Simulation summary

P2S3 in P21/c; r2SCAN+rVV10; total magnetic moment per atom 0.00 μ_B/atom
ZnTl₂SiTe₄ in I4̄2m; r²SCAN; total magnetic moment per atom 0.00 μ_B/atom
NiVTe2 in Pmna; r²SCAN; total magnetic moment per atom 0.00 μ_B/atom
Ti₁₅MnS₃₂ in R3̄m; r2SCANh (remark: the magnetic order is undecided); total magnetic moment per atom 0.06 μ_B/atom
Ca8TiSn15O40 in Cm; HSE06; total magnetic moment per atom 0.00 μ_B/atom
Ge₂SeS in Pmc2₁; r2SCAN+D4; total magnetic moment per atom 0.00 μ_B/atom
Bi₂SrO₄ in C2/m; HSE06+D3; total magnetic moment per atom 0.00 μ_B/atom
Sc5As2S in Pnma; r²SCAN; total magnetic moment per atom 0.00 μ_B/atom
Zr₈ScBi₁₅O₄₀ in P1; r2SCANh; total magnetic moment per atom 0.00 μ_B/atom
MnHf in Fd3̄m; r²SCAN; total magnetic moment per atom 0.01 μ_B/atom
Bi₃Se₄ in R3̄m; vdW-DF-cx; total magnetic moment per atom 0.00 μ_B/atom
OsSc₃C₄ in Immm; PBEsol; total magnetic moment per atom 0.00 μ_B/atom
Ga₃In₂P₃Te₃ in Cm; HSE06; total magnetic moment per atom 0.00 μ_B/atom
AlCo₂Ge₂ in P3m1; r²SCAN; total magnetic moment per atom 0.00 μ_B/atom
Cd₃Mo(H₂PO₃)₈·4H₂O in P1; r2SCAN+rVV10 (remark: the magnetic order is undecided); total magnetic moment per atom 0.06 μ_B/atom
Ca2PbSi3O9 in P-1; r²SCAN; total magnetic moment per atom 0.00 μ_B/atom